In$_2$GaSe$_2$S (P3m1), neutral In-site vacancy (next to 1 Ga and 3 S), 36-atom cell, from the pure elements / MACE-MPA-0+D3(BJ) (machine-learned potential) / formation enthalpy: 3.09 eV
Mn2Fe3Ni3 (P4mm), neutral Ni vacancy (next to 4 Fe, 4 Mn and 4 Ni), 32-atom cell, from the pure elements / MACE-MPA-0 (machine-learned potential) / formation enthalpy: 1.79 eV
TaWSi (Pnma), neutral Si-site vacancy, 24-atom cell, from the pure elements / HSE06 (remark: doubtful: it includes the strain energy of another functional's geometry) / formation enthalpy: 2.53 eV
CoNiCu (P4mm), neutral Cu-on-Co antisite (next to 4 Co, 4 Cu and 4 Ni), 54-atom cell, from the pure elements / PET-OMat-S (machine-learned potential) / formation enthalpy: 0.08 eV
Au$_6$AgSn (P-6m2), neutral Au-site vacancy (site 2 of 2), 24-atom cell, from the pure elements / SOGGA11 (remark: doubtful: it includes the strain energy of another functional's geometry) / formation enthalpy: 0.29 eV
BaAu$_2$Ga$_2$ (I4/mmm), neutral Ga-on-Au antisite, 25-atom cell, from the pure elements / PBEsol / formation enthalpy: 0.06 eV
CrTi2ZrN4 (P4/mmm), neutral Ti-on-Zr antisite, 32-atom cell, from the pure elements / AM05 (remark: doubtful: it includes the strain energy of another functional's geometry) / formation enthalpy: -0.15 eV
Hf$_2$Nb$_2$CN$_3$ (P4/mmm), neutral Nb-site vacancy, 32-atom cell, from the pure elements / PBEsol / formation enthalpy: 2.29 eV